Calculated properties

monoclinic TlIn₃I₃Br (Pm, No. 6) was studied in r2SCAN+rVV10, where its magnetization M equals 0.0 μB per atom.

Within G₀W₀@r2SCAN, Mg2B24C (P-4n2) is found to have a smallest direct energy gap from single-shot GW with r²SCAN orbitals and eigenvalues of 3.59 eV and a minimum direct gap minus fundamental gap from G0W0 on top of r2SCAN of 0.00 eV.

rhombohedral GaSi₃P (R3m, No. 160) was studied in r²SCAN, where its formation energy per atom equals -0.2 eV atom⁻¹.

Within r2SCAN+rVV10, cubic BaTl₆Bi (Fm-3m, No. 225) is found to have a magnetization M of 0.0 μB per atom.

cubic TmNiPdSn (F-43m, No. 216) was studied in a learned potential, Reuss's bound at 300 K, on a structure that the potential relaxed and DFT didn't, where its Reuss bulk modulus at 300 K from a machine-learning interatomic potential equals 117.1 GPa.

cubic tantalum monoxide (Pm-3m, No. 221) was studied in PBEsol, fully quasi-harmonic, where its direction-averaged CLTE (PBEsol, full QHA, T = 300 K) equals 5.3 10⁻⁶/K.

Within r2SCAN+rVV10, monoclinic ordered InSe₀.₅S₀.₅ (C2, No. 5) is found to have a me* of 0.25 m₀.

cubic Cu₃BeScTe₄ (P-43m, No. 215) was studied in r²SCAN, where its magnetization M equals 0.0 μB per atom.